Formula & Space group & Case & Theory & Remark & Result \\
\hline
Pt2Ni2Cu2Al9 & P-3m1 & - & optB88-vdW & - & near-Fermi-level density of states (DOS, window half-width ≈ 0.4 eV) 0.213 states/eV per atom \\
Ti7C2N5 & R-3m & P substituting for N (site 3 of 3), 5% P & MS-B86bl & - & near-Fermi-level density of states (DOS, window half-width ≈ 0.4 eV) 0.359 states/eV per atom \\
HfCo4Zn8 & C2/m, no. 12 & H(i) (q = 0) center, 26-atom supercell & HSE06 & doubtful: the cells may be in different spin or electronic states, so their differences needn't come from the stated change & near-Fermi-level density of states (DOS, window half-width ≈ 0.4 eV) 0.243 states/eV per atom; degree of spin polarisation around EF 16.83 %; net spin magnetic moment per cell 15.05 Bohr magnetons; max. atomic spin moment ms 1.870 Bohr magnetons \\
beta1-Cu3Al & Fm-3m & Ag substituting for Al, 1 in 8 & r²SCAN & - & near-Fermi-level density of states (DOS, window half-width ≈ 0.4 eV) 0.260 states/eV per atom \\
ordered Mg0.5Zn1.5LaGa2 & C222, no. 21 & - & PBEsol & - & near-Fermi-level density of states (DOS, window half-width ≈ 0.4 eV) 0.328 states/eV per atom \\
moncheite (platinum ditelluride) & - & Pb(Pt) center, 1/9 substitution & PBEsol & doubtful: it relaxed to a cell whose proportions differ from the given one's by over 8% & near-Fermi-level density of states (DOS, window half-width ≈ 0.4 eV) 0.415 states/eV per atom \\
Ni2VS4 & Imma, no. 74 & In(Ni) center (4-fold site), 1/8 substitution & LDA & - & near-Fermi-level density of states (DOS, window half-width ≈ 0.4 eV) 0.591 states/eV per atom; net spin magnetic moment per cell 0.001 Bohr magnetons; max. atomic spin moment ms 0.003 Bohr magnetons \\
FePd3 & I4/mmm, no. 139 & Fe(Pd) (q = 0) center (site 3 of 3), 32-atom supercell & PBEsol & - & near-Fermi-level density of states (DOS, window half-width ≈ 0.4 eV) 0.868 states/eV per atom; degree of spin polarisation around EF -44.53 %; net spin magnetic moment per cell 36.06 Bohr magnetons; max. atomic spin moment ms 3.308 Bohr magnetons \\